DFT results

r2SCAN+D3(BJ) predicts that a two-dimensional crystal of GaSF (space group Pnnm, #58) (2-layer) has an ionization energy of 8.80 eV.
GGA-PBEsol gives the (010) surface of Ca2ZrSnS6 (space group P21/c) (14.0 Å film) an ionization energy of 6.08 eV.
DFT-LDA predicts that Ag on the Ca site (AgCa) in infinite-layer CaCuO2 (1 of 8 replaced) has a density of states within about 0.4 eV of the Fermi energy of 0.380 states/eV per atom.
r2SCAN meta-GGA predicts that the neutral Ta vacancy (VTa) in Zr2TaGe2 (space group P4/mbm, #127) (40 atoms per supercell) has an average outward relaxation of the first-neighbor shell around the defect of -0.004 angstrom and a displacement d_max of the most displaced host atom of 0.151 angstrom.
vdW-DF3-opt2 predicts that a (001) slab of YSeO3F (space group P2_1/c, #14) (7.0 Å thick film) has an EA of 2.20 eV.
HSE12s predicts that a (010) slab of Mg4La2IrRh (space group Amm2, #38) (10.4 Å thick film) (remark: doubtful: it includes the strain energy of another functional's geometry) has a γ_surf of 0.94 J/m².
optPBE-vdW gives a neutral Zn-on-Pd antisite defect (ZnPd) in PdZn3 (space group I4/mmm, #139) (36 atoms per supercell) a density of states within about 0.4 eV of the Fermi energy of 0.206 states/eV per atom.
HSE06 hybrid DFT predicts that Mo on the Nb site (MoNb) in Hf2ZrNbN4 (space group Pmm2, #25) (1 of 4 replaced) has a density of states within about 0.4 eV of the Fermi energy of 0.268 states/eV per atom.